{"formula": "amorphous Ga-Zn oxide (Ga:Zn = 2:1)", "case": "O atom (bonded to 2 Ga and 1 Zn; 2.60 Å from the defect) at an O vacancy holding one H (charge -1; as H on metal; the missing O was bonded to 3 Ga; nearest metals Ga at 1.9 Å, Ga at 1.9 Å, Ga at 2.3 Å, Zn at 3.2 Å and Ga at 3.3 Å)", "xc": "LAK on r2SCAN geometries", "remark": "such values missed their lab check; a learned potential made the glass; metals trap two of the electrons, and in HSE06 such forms are almost never as stable as charge +1", "quadrupole coupling C_Q of ¹⁷O [MHz]": 4.91}
{"formula": "isolated Y⁰–Lu⁰ atom pair", "case": "lowest-energy electronic state found", "xc": "scalar-relativistic r2SCAN", "energy of the next electron configuration found above the lowest (0.9 Å apart) [eV]": 0.14, "energy of the next electron configuration found above the lowest (1 Å apart) [eV]": 0.58, "energy of the next electron configuration found above the lowest (1.1 Å apart) [eV]": 0.58, "energy of the next electron configuration found above the lowest (1.2 Å apart) [eV]": 0.02, "energy of the next electron configuration found above the lowest (1.3 Å apart) [eV]": 0.60, "energy of the next electron configuration found above the lowest (1.4 Å apart) [eV]": 0.68}
{"formula": "1T-hafnium disulfide", "case": "P-on-S substitution (P_S)", "xc": "HSE06 hybrid DFT", "remark": "not checked against measurements", "transition level above valence band (0/-1) [eV]": 0.55, "transition level below conduction band (0/-1) [eV]": 1.29}
{"formula": "amorphous multicomponent oxide with In, Ga and Zn cations in a mole ratio of 2:2:1", "case": "O atom (bonded to 1 In, 1 Ga and 1 Zn at 1.85 to 2.13 Å), quenched structure 1, no defects", "xc": "HSE06 on r2SCAN geometries", "remark": "such values missed their lab check; a learned potential made the glass", "quadrupole coupling C_Q of ¹⁷O [MHz]": 5.20}